Simulation summary

According to HSE06+D3(BJ), Se-site Cl (ClSe) (site 6 of 7) in Sn₂Ge₂SSe₇ [#1] (substituted fraction x = 1/14) has a substitution energy E_sub of -0.68 eV.
According to DFT-PBEsol, the (110) surface of Ta3V2C5 [I4/mmm] (4.3 Å film) has an average DOS within approximately ±0.2 eV of the Fermi level of 0.468 states/eV per atom.
According to HSE06+D3, a freestanding sheet of InGaSeTe [#186] (layer count 3) has an average nearest-neighbour interatomic distance of 2.638 Å, an out-of-plane distance between the outermost atoms of 22.44 Å and a mean layer spacing of 8.654 Å.
According to DFT (r2SCAN), CuMnTe2 [P-4m2] has an average DOS within approximately ±0.4 eV of the Fermi level of 0.445 states/eV per atom, a spin polarization near the Fermi level of 67.06 % and a largest atomic spin magnetic moment of 4.302 μ_B.